crystal	space group	system	functional	remark	result
barium platinum silicide (BaPt<sub>4</sub>Si<sub>4</sub>)	No. 87	(100)-oriented surface, film 4.2 angstroms in thickness	r2SCAN	-	work function Φ 4.52 eV
Y-Ag-Ga compound Y<sub>2</sub>AgGa<sub>9</sub>	No. 123	neutral yttrium vacancy (V<sub>Y</sub>), 24 atoms per supercell	LDA	-	electronic density of states near the Fermi level (within about 0.4 eV) 0.382 states/eV per atom
potassium sodium gold phosphide (KNa<sub>2</sub>Au<sub>3</sub>P<sub>2</sub>)	No. 166	neutral sodium vacancy (V<sub>Na</sub>), 32 atoms per supercell, pure elements as reference	r2SCAN	doubtful	E<sub>form</sub> 1.57 eV
WAs2	C2/m	Br substituting for As (6-fold site), 1 in 24	r2SCAN-L	-	electronic density of states near the Fermi level (within about 0.4 eV) 0.462 states/eV per atom